Compound & Space group & System & Functional & Remark & Substitution energy [eV] \\
\hline
Ti$_{4}$CN$_{3}$ & R$\bar{3}$m & Cl-on-C substitution (Cl$_{\mathrm{C}}$), on 1 of 4 sublattice sites & SevenNet-0 (machine-learned potential) & - & 0.40 \\
boron monophosphide & I$\bar{4}$m2 & Si-on-P substitution (Si$_{\mathrm{P}}$), doped at 1 in 16, biaxially strained by +1.6% in the (001) plane & BLYP+D3(BJ) & doubtful: it includes the strain energy of another functional's geometry & 1.86 \\